Computed values

## trivanadium heptoxide (V₃O₇) (space group Pmmn)
r2SCAN+U+rVV10 results
phonon free energy at 50 K: 79 meV per atom
phonon free energy at 100 K: 78 meV per atom
phonon free energy at 200 K: 71 meV per atom
phonon free energy at 298 K: 56 meV per atom
phonon free energy at 600 K: -21 meV per atom
phonon free energy at 1000 K: -177 meV per atom

## InAsF₆ (space group R3̄)
r2SCAN results
phonon free energy at 50 K: 54 meV per atom
phonon free energy at 100 K: 48 meV per atom
phonon free energy at 200 K: 29 meV per atom
phonon free energy at 298 K: 2 meV per atom
phonon free energy at 600 K: -120 meV per atom
phonon free energy at 1000 K: -337 meV per atom

## Cr₃Ir (space group Pm3̄n)
r2SCAN results
phonon free energy at 50 K: 36 meV per atom
phonon free energy at 100 K: 34 meV per atom
phonon free energy at 200 K: 19 meV per atom
phonon free energy at 298 K: -7 meV per atom
phonon free energy at 600 K: -126 meV per atom
phonon free energy at 1000 K: -344 meV per atom

## LaCrSeO₆ (space group P3̄1c)
r2SCAN+U results
phonon free energy at 50 K: 73 meV per atom
phonon free energy at 100 K: 72 meV per atom
phonon free energy at 200 K: 64 meV per atom
phonon free energy at 298 K: 49 meV per atom
phonon free energy at 600 K: -30 meV per atom
phonon free energy at 1000 K: -190 meV per atom

## Ca2MnN3 (space group C2/c)
r2SCAN results
phonon free energy at 50 K: 65 meV per atom
phonon free energy at 100 K: 64 meV per atom
phonon free energy at 200 K: 55 meV per atom
phonon free energy at 298 K: 38 meV per atom
phonon free energy at 600 K: -50 meV per atom
phonon free energy at 1000 K: -223 meV per atom

## SrLaNiRuO₆ (space group Pc)
r2SCAN+U results
phonon free energy at 50 K: 59 meV per atom
phonon free energy at 100 K: 57 meV per atom
phonon free energy at 200 K: 46 meV per atom
phonon free energy at 298 K: 28 meV per atom
phonon free energy at 600 K: -66 meV per atom
phonon free energy at 1000 K: -248 meV per atom

## Sm2O3 (space group Ia-3)
r2SCAN results
phonon free energy at 50 K: 54 meV per atom
phonon free energy at 100 K: 52 meV per atom
phonon free energy at 200 K: 41 meV per atom
phonon free energy at 298 K: 21 meV per atom
phonon free energy at 600 K: -78 meV per atom
phonon free energy at 1000 K: -266 meV per atom

## ZnCoIrO6 (space group P-31c)
r2SCAN+U results
phonon free energy at 50 K: 72 meV per atom
phonon free energy at 100 K: 70 meV per atom
phonon free energy at 200 K: 63 meV per atom
phonon free energy at 298 K: 48 meV per atom
phonon free energy at 600 K: -31 meV per atom
phonon free energy at 1000 K: -192 meV per atom

## Y₃BiO₃ (space group C2/m)
r2SCAN results
phonon free energy at 50 K: 45 meV per atom
phonon free energy at 100 K: 41 meV per atom
phonon free energy at 200 K: 26 meV per atom
phonon free energy at 298 K: 1 meV per atom
phonon free energy at 600 K: -115 meV per atom
phonon free energy at 1000 K: -326 meV per atom

## CdSO₄·H₂O (space group P2₁/c)
r2SCAN results
phonon free energy at 50 K: 137 meV per atom
phonon free energy at 100 K: 135 meV per atom
phonon free energy at 200 K: 126 meV per atom
phonon free energy at 298 K: 111 meV per atom
phonon free energy at 600 K: 39 meV per atom
phonon free energy at 1000 K: -104 meV per atom

## Li2Te2O5 (space group P21/c)
r2SCAN+rVV10 results
phonon free energy at 50 K: 66 meV per atom
phonon free energy at 100 K: 64 meV per atom
phonon free energy at 200 K: 54 meV per atom
phonon free energy at 298 K: 36 meV per atom
phonon free energy at 600 K: -54 meV per atom
phonon free energy at 1000 K: -228 meV per atom

## magnesium tantalate (MgTa₂O₆) (space group P4₂/mnm)
r2SCAN results
phonon free energy at 50 K: 70 meV per atom
phonon free energy at 100 K: 69 meV per atom
phonon free energy at 200 K: 60 meV per atom
phonon free energy at 298 K: 45 meV per atom
phonon free energy at 600 K: -38 meV per atom
phonon free energy at 1000 K: -202 meV per atom

## pyrochlore Lu₂V₂O₇
r2SCAN+U results
phonon free energy at 50 K: 61 meV per atom
phonon free energy at 100 K: 59 meV per atom
phonon free energy at 200 K: 48 meV per atom
phonon free energy at 298 K: 28 meV per atom
phonon free energy at 600 K: -67 meV per atom
phonon free energy at 1000 K: -250 meV per atom

## monoclinic Pt₃Si
r2SCAN results
phonon free energy at 50 K: 29 meV per atom
phonon free energy at 100 K: 24 meV per atom
phonon free energy at 200 K: 2 meV per atom
phonon free energy at 298 K: -31 meV per atom
phonon free energy at 600 K: -175 meV per atom
phonon free energy at 1000 K: -425 meV per atom

## CaMg₂Rh (space group Pnma)
r2SCAN results
phonon free energy at 50 K: 32 meV per atom
phonon free energy at 100 K: 28 meV per atom
phonon free energy at 200 K: 10 meV per atom
phonon free energy at 298 K: -19 meV per atom
phonon free energy at 600 K: -151 meV per atom
phonon free energy at 1000 K: -385 meV per atom

## CsSm₂CuSe₄ (space group Cmcm)
r2SCAN+rVV10 results
phonon free energy at 50 K: 21 meV per atom
phonon free energy at 100 K: 15 meV per atom
phonon free energy at 200 K: -12 meV per atom
phonon free energy at 298 K: -50 meV per atom
phonon free energy at 600 K: -210 meV per atom
phonon free energy at 1000 K: -484 meV per atom